First-principles data

Compound	System	Functional	Remark	Hydrogen binding energy relative to the interstitial 5.7 Å inside amorphous Si3N4, with the Fermi level at the Al0.25Ga0.75N valence band maximum (positive if bound) [eV]
an N dangling bond (backed by two Si and one Al) with added H near the interface of Si3N4 on the polar faces of Al0.25Ga0.75N	1.1 Å into the amorphous Si3N4 from interface 1, the metal face, (0001), of Al0.25Ga0.75N against Si3N4	r2SCAN meta-GGA	one site in one model; the carrier is trapped on other atoms nearby; a lower structure may be missing; not checked against measurements	0.30